Calculated properties

We ran DFT (PBEsol) on trigonal Al$_2$Ti$_4$CN (space group P$\bar{3}$m1) and found that its atomic volume is 13.3 A^3/atom.
We ran DFT (PBEsol) on rhombohedral AlY$_3$O$_6$ (space group R3) and found that its electron effective mass m* is 0.49 mₑ.
When ScPS4 (space group I-4) is calculated with DFT (PBEsol), the atomic volume is 22.0 A^3/atom.
We ran DFT (PBE) on orthorhombic SnSiO$_4$ (space group Cmmm) (remark: doubtful; without LO-TO splitting) and found that its ω$_{max}$(Γ) is 804 1/cm.
When monoclinic BiSbTe$_3$ (space group P2$_1$/m) ((001) biaxial strain, ε = +0.5%) is calculated with DFT-LDA, the E$_{strained}$ − E$_{unstrained}$ is 0.330 meV atom⁻¹ and the direction-averaged in-plane stress σ$_{ip}$ (positive for tension) is 0.315 GPa.
We ran DFT-LDA on a two-dimensional crystal of Ge$_2$PBr (+2% equibiaxial in-plane strain) and found that its ionization energy is 5.81 eV.
We ran GLLB-SC on tetragonal TiSi$_5$N$_8$ (space group I$\bar{4}$) (under 3 GPa) and found that its computed smallest valence-to-conduction band gap at the same k-point is 4.529 eV.
When trigonal Mo$_2$SeTe$_3$ (space group P3m1) (under 2 GPa) is calculated with DFT-LDA, the computed smallest valence-to-conduction band gap at the same k-point is 0.912 eV.
When TiO2 (space group P3121) is calculated with AM05+U, the computed band gap is 3.71 eV. As measured, TiO2 (anatase, I41/amd) has a band gap of 3.2 eV (bulk).
When cubic GaSi$_3$ (space group Fm$\bar{3}$m) is calculated with PET-OMat-S (machine-learned potential), the ΔE$_f$ is 0.49 eV/atom.
When Cd2STe (space group P3m1) is calculated with DFT (PBEsol), the atomic volume is 29.2 A^3/atom.
When orthorhombic TiZrSi$_4$ (space group Amm2) ((100) biaxial strain, ε = -3.6%) is calculated with DFT-LDA, the computed band gap is 0.00 eV.
When monoclinic Zn$_2$AuSbO$_4$ (space group P2/m) is calculated with MACE-MPA-0 (machine-learned potential), the lowest zone-centre optic mode frequency (negative when imaginary) is -246.5 1/cm.
We ran optB88-vdW on stannite-type copper zinc germanium sulfide (remark: doubtful: it includes the strain energy of another functional's geometry) and found that its ΔE$_f$ is -0.58 eV/atom.
We ran PBE+D3(BJ) on orthorhombic Sn$_5$Cd$_3$O$_8$ (space group Imm2) and found that its atomic volume is 17.2 A^3/atom.
When monoclinic SnGe$_3$TeSe$_3$ (space group Pm) ((001) biaxial strain, ε = +2.4%) is calculated with rVV10, the hole effective mass (harmonic mean over directions) is 0.504 mₑ.
We ran optB88-vdW on trigonal CuSbPBr (space group P3m1) and found that its atomic volume is 23.0 A^3/atom.
We ran AM05 on orthorhombic TaTiC (space group Imma) ((001) biaxial strain, ε = +0.75%) (remark: doubtful: the average over energy may be far from the value at the Fermi level itself, and can even change the other way) and found that its DOS within ~0.4 eV of E$_F$ is 0.616 states/eV per atom.
We ran PET-OMat-S (machine-learned potential) on tetragonal Ti$_2$BiLaO$_6$ (space group P4/mmm) (under 4 GPa) and found that its atomic volume is 12.3 A^3/atom.
We ran DFT (PBEsol) on orthorhombic SnCdLi$_2$S$_4$ (space group Pmn2$_1$) and found that its longest Li–neighbour distance in the first coordination sphere is 2.433 Å.
When cubic VGe$_3$ (space group Pm$\bar{3}$n) is calculated with SevenNet-0 (machine-learned potential), the ΔE$_f$ is 0.11 eV/atom.
When tetragonal SnPbCs$_2$Cl$_6$ (space group P4/mmm) is calculated with PET-OMat-S (machine-learned potential), the Voigt–Reuss–Hill shear modulus is 9.32 GPa, the Hill Young's modulus E$_H$ is 24.51 GPa, the C$_{11}$ is 48.44 GPa, the C$_{12}$ is 8.74 GPa, the C$_{13}$ is 8.88 GPa and the C$_{33}$ is 48.75 GPa.
When orthorhombic Al$_2$CuTi (space group Imm2) is calculated with DFT (PBE), the longest Cu–neighbour distance in the first coordination sphere is 2.889 Å.
We ran DFT (PBEsol) on a sheet of ReWSe4 and found that its DOS within ~0.2 eV of E$_F$ is 0.280 states/eV per atom.
When orthorhombic GeSiC (space group Imm2) ((001) biaxial strain, ε = -1%) is calculated with DFT (PBEsol), the longest C–neighbour distance in the first coordination sphere is 2.026 Å and the strain perpendicular to the (001) plane is 0.973 %.
When MoW3 (space group Fm-3m) (on the lattice of Nb3Mo) is calculated with DFT (PBE) (remark: without LO-TO splitting), the ω$_{max}$(Γ) is 184 1/cm.
We ran MACE-MPA-0 (machine-learned potential) on orthorhombic Ni$_2$PtFe (space group Pmmm) ((001) biaxial strain, ε = +1.6%) and found that its atomic volume is 12.8 A^3/atom.
When Co2NiSn2S2 (space group C2/m) is calculated with MACE-MPA-0 (machine-learned potential) (remark: without LO-TO splitting), the ω$_{max}$(Γ) is 368 1/cm.
We ran DFT (PBE) on tetragonal RuMo (space group P4/mmm) and found that its atomic volume is 14.8 A^3/atom.
When tetragonal CdAg$_2$ (space group I4/mmm) ((001) plane strained biaxially by +1.5%, remaining dimensions unchanged) is calculated with PET-OMAD-S (machine-learned potential), the lowest zone-centre optic mode frequency (negative when imaginary) is 115.5 1/cm.
We ran GFN1-xTB (tight binding) on trigonal HfSi$_5$C$_6$ (space group P3m1) and found that its C$_{13}$ is 80.67 GPa, its C$_{33}$ is 358.8 GPa, its C$_{44}$ is 4.09 GPa and its Poisson's ratio (Voigt–Reuss–Hill average) is 0.387.
When orthorhombic Sn$_2$Cs$_2$Cl$_3$I$_3$ (space group Pmmm) is calculated with PBE+D3(BJ) (remark: doubtful: it includes the strain energy of another functional's geometry), the ΔE$_f$ is -1.38 eV/atom.